{"formula": "α-cristobalite SiO2(101) with 4.9 single silanols per nm²", "case": "reaction O-SiHCl2* + H2O2 → O-SiCl2(OH)* + H2O (oxidant's insertion; following O-H* + SiHCl3 → O-SiHCl2* + HCl; the grafted Si is bonded to one O of the surface), 1.63 nm² cell", "xc": "r2SCAN+rVV10", "outward dipole moment change Δμ per cell after the reaction step, relative to the surface before it, excluding any gas-phase product [e Å]": -0.28}